aluminium nitride (AlN) in P6_3mc, tin on an aluminum site at an I2-type (0001) stacking fault, charge state +1; r²SCAN (remark: not checked against measurements); dopant segregation energy at the site closest to the fault plane, taken from the side of the polar fault with the lower dopant energy, negative values meaning segregation is favored: 0.145 eV; dopant segregation energy at the most favorable site near the fault, taken from the side of the polar fault with the lower dopant energy, negative values meaning segregation is favored: -0.001 eV
a-InGaZnO4, Zn atom (neighbours O at 1.92, 1.96, 2.11 and 2.20 Å; nearest metal Ga at 2.78 Å; 2.53 Å from the defect) at interstitial H (charge +1; as a hydroxyl; nearest metals Zn at 2.4 Å, Zn at 2.5 Å, Zn at 2.5 Å, In at 2.7 Å and Ga at 2.9 Å); HSE06 ΔSCF on r2SCAN geometries (remark: not checked against measurements; a learned potential made the glass; without the cell's charged background, about 0.2 eV higher per unit of positive charge); Zn 2p chemical shift in binding energy, referenced to the average of all Zn sites in the defect-free film: 0.39 eV
pristine Ru(0001) slab, band of the antisymmetric Ru-O stretch of O bonded to C and three Ru (mixed with the skeletal bend at Ru bonded to O and 9 Ru; 2 modes per cell) at the reacting site before the step OMe* + H* → MeOH (earlier: MeOH dissociates at a bond to H), 1.0 nm² per periodic cell; GGA-PBEsol (remark: such values missed their lab check in r2SCAN+rVV10); intensity-weighted mean harmonic frequency: 333 1/cm
a-SiO2 with an OH site density of 4.1 sites/nm², reaction [C7H17NO2Si]H* + MoCl5 → [C7H17NO2Si]MoCl4* + HCl at a full inhibitor layer of (3-aminopropyl)triethoxysilane (bound by APTES + H* → SiC7H18NO2* + C2H6O; 1.4 per nm²), less one molecule per cell,, cell footprint 1.45 nm², gas pressure set to 10 Pa; transition-state theory on rev-vdW-DF2//r2SCAN+rVV10 (remark: not checked against measurements; an unconfirmed saddle; one patch of a glass that a learned potential made; the slab has a lower form; with estimated vibrations); log k (base 10, k in s⁻¹) for the surface reaction from the adsorbed state at 400 °C: 2.3
otherwise Cl-terminated Si(001)-(2×1), reaction GeH2(g) → GeH2* (addition to dangling bonds; the Ge atom bridges the two sites) at the two atoms of one dimer (bare Ge and bare Ge), in-plane supercell area 2.36 nm²; rev-vdW-DF2//r2SCAN+rVV10 (remark: not checked against measurements); energy change on going from the separated reactants to the product: -2.41 eV
O atom adsorbed on an otherwise clean α-Al2O3(0001) slab, adsorbate density 0.73 nm^-2; r2SCAN+rVV10; min. d(O–Al), adsorbate O to surface Al: 1.77 Å; shortest bond length between adsorbate O and surface O: 1.53 Å
interstitial H in amorphous Ga-Zn oxide (Ga:Zn = 2:1), 168-atom sample no. 5; HSE06 (relaxed in HSE06) (remark: a learned potential made the glass; the activation energy is too high, to judge by measurements); percolation threshold energy for long-range hopping above the most stable site, charge state +1: 1.13 eV
clean (111) surface of copper, diethyl disulfide adsorbed, in-plane cell area 0.88 nm²; r2SCAN+rVV10 (remark: crowded by its periodic images); μ_cell(after adsorption) − μ_cell(before adsorption), positive for the positive end outward: 0.84 e Å; Δφ on adsorption: -1.72 eV; ΔZPE for adsorption: 0.00 eV; harmonic adsorption entropy at 250 °C and 1 bar: -172 J/(mol K)
polar orthorhombic (Pca21) Hf0.5Zr0.5O2 with Mn on 3.12% of the cation sites and compensating vacancies on 1.56% of the O sites, stress-free, one quasi-random Zr16Hf15MnO63 cell, uniform polarization reversal with oxygen crossing the cation planes, through Pbcm; GGA-PBEsol (remark: the same calculation in r2SCAN+rVV10 missed its lab check; real films switch at far lower fields); intrinsic switching field from the maximum slope of the energy path, forward: 15.9 MV/cm; Ec,int from the path's maximum slope, backward direction: 15.9 MV/cm
the second transition state in the aqueous cleavage of the Si-O bond of Si-OH at a corner of the cage Si4O6, whose other corners bear H (a cluster model of SiO2) by HF2⁻, 3 further explicit waters, etchant at 1 mol/L, associative path; at this point: Si-O forms and H transfer; ωB97M-V/SMD//B3LYP-D4; Wiberg bond index of the Si–O bond to the leaving group: 0.61; IAO charge on the central Si atom: 1.88 e; q_IAO(leaving O): -0.80 e; forming-bond Si–O Wiberg index: 0.09
amorphous In-Ga-O with In:Ga = 1:2, O atom (bonded to 1 In and 2 Ga; 3.06 Å from the defect) at an O vacancy (charge +2; the missing O was bonded to 1 In and 2 Ga; nearest metals Ga at 2.1 Å, In at 2.1 Å, Ga at 2.2 Å, Ga at 2.6 Å and Ga at 3.4 Å); r²SCAN (remark: such values missed their lab check; a learned potential made the glass; includes a lasting rearrangement of the glass); ¹⁷O quadrupole coupling constant (C_Q): 4.96 MHz; EFG tensor asymmetry: 0.59
reaction SiF2Br2(g) → SiFBr2(g) + F(g); r2SCAN-D4//ωB97X-D3(BJ) (remark: not checked against measurements); ΔE_diss(0 K): 6.44 eV
a-HfO2 with an OH site density of 6.7 sites/nm², reaction O-H* + HfI4 → O-HfI3* + HI at a full inhibitor layer of acetylacetone (enol) (bound by Hacac + OH* → C5H7O2* + H2O; 3.3 per nm²), cell footprint 1.19 nm², gas pressure set to 10 Pa; transition-state theory on optB88-vdW//r2SCAN+rVV10 (remark: not checked against measurements; a surface atom is drawn up, over an unknown barrier; an unconfirmed saddle; one patch of a glass that a learned potential made; with estimated vibrations); base-10 logarithm of the per-site net rate in s⁻¹ at 150 °C, assuming no competing reactions: -6.2; base-10 logarithm of the per-site net rate in s⁻¹ at 250 °C, assuming no competing reactions: -5.3; base-10 logarithm of the per-site net rate in s⁻¹ at 350 °C, assuming no competing reactions: -4.7
gas-phase dissociative electron attachment e⁻ + GeEtCl → GeCl⁻ + C2H5; ωB97M-V//ωB97X-D3(BJ) (remark: not checked against measurements); minimum energy thermochemically required for the reaction at 0 K: 1.31 eV
non-crystalline In–Ga–Zn oxide with [In]:[Ga]:[Zn] = 1:4:1, In atom (bonded to 5 O; 2.70 Å from the defect) at interstitial H (charge -1; as H on metal; nearest metals Ga at 1.6 Å, Ga at 2.5 Å, In at 2.7 Å, Ga at 2.9 Å and Ga at 3.4 Å); LAK on r2SCAN geometries (remark: such values missed their lab check, which had only other elements; a learned potential made the glass; usually not the lowest form at this charge; the sign means little, as η is near 1); ¹¹⁵In C_Q: -276 MHz
H-transfer step from adsorbed CH3CH2CH2 to the Rh(211) surface, CH3CH2CH2* → CH3CH2CH* + H*; harmonic transition-state theory on RPBE//rev-vdW-DF2; log10 of the forward rate constant in s⁻¹ at 200 °C: 10.4; log10 of the forward rate constant in s⁻¹ at 300 °C: 10.9; log10 of the forward rate constant in s⁻¹ at 400 °C: 11.3; log10 of the reverse rate coefficient in s⁻¹ per surface site at 300 °C, for unit coverages of the reacting species: 8.3